DFT results

formula & space group & case & theory & remark & result & expt. \\
\hline
ordered Mg$_{0.5}$Zn$_{0.5}$O & #166 & neutral Mg-on-Zn antisite, 28 atoms per supercell & mBJ & - & calculated widest DOS gap near the Fermi level E$_F$ 4.695 eV; calculated E$_{LUMO}$ − E$_{HOMO}$ 4.695 eV & Mg0.5Zn0.5O (alloy): band gap = 4.5 eV (film) \\
sodium monoxide (111) & #225 & thickness t = 9.6 Å & DFT (PBE) & - & calculated direct band gap 1.716 eV & - \\
Sr$_2$CuO$_4$ (001) & #139 & thickness t = 6.0 Å & DFT (r2SCAN) & doubtful & density of states within about 0.2 eV of the Fermi energy 0.291 states/eV per atom & - \\
Bi$_2$InSbS$_2$Te$_4$ & #6 & 2D sheet, 3-layer slab & PBE+D3(BJ) & - & conduction-band effective mass 0.14 m₀ & - \\